DFT results

underdense amorphous InGaZnO₄ of density 5.53 g/cm³, O atom (bonded to 3 In; 2.70 Å from the defect) at an O vacancy (charge +2; the missing O was bonded to 2 In and 1 Ga; nearest metals In at 2.5 Å, Ga at 3.0 Å, In at 3.0 Å, Zn at 3.1 Å and In at 3.3 Å) | r2SCAN (remark: not checked against measurements; a learned potential made the glass; without the cell's charged background, about 0.2 eV higher per unit of positive charge; with the core hole its sign may differ) | O 1s binding energy shift without final-state effects, relative to the O average in the defect-free film -0.14 eV | initial-state O 1s core-level shift (CLS) from the same atom's binding energy in the pristine structure 0.12 eV